Simulation summary

Task: estimate the r2SCAN+U result for MnMgK₂F₆ [No. 225].
Answer: conduction-band effective mass 0.54 m_e

Task: estimate the r2SCAN result for Ga₈Co₄La [No. 139].
Answer: average volume per atom 14.9 Å³/atom

Task: estimate the r2SCAN+U result for NiTlCl₃ [No. 194].
Answer: occupied Cl 3p band centre relative to the VBM -1.74 eV

Q: What does r2SCAN+U give for Sr3TiTaO7 [Imm2]?
A: The saturation magnetisation μ_0M_s is 0.048 T and the spin polarization ratio at the Fermi level is 73 %.

Q: What does r2SCAN give for NiFe₂Mn [No. 139]?
A: The enthalpy of formation is 0.00 eV atom⁻¹.

Q: What does r2SCAN+rVV10 give for V₂MnSe₄S₂ [No. 160]?
A: The bulk modulus B is 41 GPa.

Task: estimate the r2SCAN result for Zn₃Au₄MgSr₂ [No. 115].
Answer: enthalpy of formation -0.57 eV atom⁻¹

Task: estimate the r2SCAN+rVV10 result for NpSrNa₂Te₄ [No. 10].
Answer: hole band mass in a direction inclined at 3° to [001] 0.39 m_e, mh* (∥ b) 3.1 m_e and hole effective mass at 3° from the normal to the bc plane 8.5 m_e

Q: What does r2SCAN+rVV10 give for YNa₂Cl₅ [No. 63]?
A: The energy above the convex hull is 54 meV/atom, the cohesive energy per atom is 4.02 eV atom⁻¹ and the density is 2.22 g/cm^3.

Task: estimate the r2SCAN result for Au₂Ho₅Sb [No. 140].
Answer: ε2 at 0.5 eV excluding the intraband (Drude) term 53, ε2 at 0.75 eV excluding the intraband (Drude) term 42, ε2 at 1 eV excluding the intraband (Drude) term 38, ε2 at 1.25 eV excluding the intraband (Drude) term 30, ε2 at 1.5 eV excluding the intraband (Drude) term 20 and ε2 at 2 eV excluding the intraband (Drude) term 13

Q: What does r2SCAN+rVV10 give for FrCdCmSe₃ [No. 63]?
A: The calculated Eg^dir is 2.43 eV and the calculated energy gap including spin-orbit interaction is 2.23 eV.

Q: What does r2SCAN give for AuLiPo [No. 216]?
A: The enthalpy of formation is -0.50 eV atom⁻¹.